{"formula": "niobium vanadium silicide (NbV2Si6)", "sg": "#21", "case": "(001) surface, d_slab = 19.2 Å", "xc": "PET-OMAD-S (machine-learned potential)", "surface energy γ [J/m²]": 2.19}
{"formula": "rock-salt MgSe", "sg": "Fm-3m", "case": "(110) surface, 9.7 Å film", "xc": "GGA-PBEsol", "remark": "doubtful: it includes the strain energy of another functional's geometry", "surface energy γ [J/m²]": 0.97}
{"formula": "copper diphosphide", "sg": "#14", "case": "(110) surface, d_slab = 3.5 Å", "xc": "r²SCAN", "surface energy γ [J/m²]": 0.84}
{"formula": "intermetallic LiPd2Sn", "sg": "#225", "case": "(110) surface, d_slab = 4.5 Å", "xc": "GGA-PBE", "surface energy γ [J/m²]": 0.83}
{"formula": "ordered W0.75Mo0.25", "sg": "#65", "case": "(010) surface, d_slab = 6.7 Å", "xc": "EAM (force field)", "surface energy γ [J/m²]": 2.47}
{"formula": "wurtzite InN", "sg": "P63mc", "case": "(11-20) surface, 9.0 Å film", "xc": "GGA-PBE", "surface energy γ [J/m²]": 1.27}
{"formula": "intermetallic Ni2GaBi", "sg": "#26", "case": "(010) surface, d_slab = 18.0 Å", "xc": "RPBE", "remark": "doubtful: it includes the strain energy of another functional's geometry", "surface energy γ [J/m²]": 0.58}
{"formula": "calcium hydride fluoride", "sg": "#216", "case": "(110) surface, d_slab = 7.6 Å", "xc": "GGA-PBEsol", "surface energy γ [J/m²]": 0.59}
{"formula": "zirconium platinum silicide (ZrPtSi2)", "sg": "#31", "case": "(010) surface, d_slab = 11.5 Å", "xc": "rev-vdW-DF2", "remark": "doubtful: it includes the strain energy of another functional's geometry", "surface energy γ [J/m²]": 1.94}
{"formula": "hafnium titanium nitride (HfTiN)", "sg": "#31", "case": "(100) surface, d_slab = 7.9 Å", "xc": "PW91", "surface energy γ [J/m²]": 2.50}
{"formula": "ordered Ga0.5Al0.5As", "sg": "#156", "case": "(11-20) surface, d_slab = 8.0 Å", "xc": "SevenNet-l3i5 (machine-learned potential)", "surface energy γ [J/m²]": 0.57}
{"formula": "NiAs-type CrSb", "sg": "P63/mmc", "case": "(10-10) surface, 13.9 Å film", "xc": "PET-OMat-S (machine-learned potential)", "surface energy γ [J/m²]": 0.89}
{"formula": "TiGeSi", "sg": "#43", "case": "(010) surface, d_slab = 4.3 Å", "xc": "WC", "remark": "doubtful: it includes the strain energy of another functional's geometry", "surface energy γ [J/m²]": 1.73}
{"formula": "chromium tantalate", "sg": "#109", "case": "(110) surface, d_slab = 9.3 Å", "xc": "PET-OMat-S (machine-learned potential)", "surface energy γ [J/m²]": 1.17}
{"formula": "intermetallic Au2Cu", "sg": "#164", "case": "(0001) surface, d_slab = 6.6 Å", "xc": "PW91", "surface energy γ [J/m²]": 0.86}
{"formula": "lead tin telluride (PbSnTe2)", "sg": "#123", "case": "(110) surface, d_slab = 9.5 Å", "xc": "SevenNet-l3i5 (machine-learned potential)", "surface energy γ [J/m²]": 0.20}